Simulation summary

| Crystal | System | Method | Density of states within about 0.4 eV of the Fermi level [states/eV per atom] |
|---|---|---|---|
| Bi2Te3-type indium(III) telluride | Bi_Te (6-fold site), doped with 16.7% bismuth | PBE+D3(BJ) | 0.421 |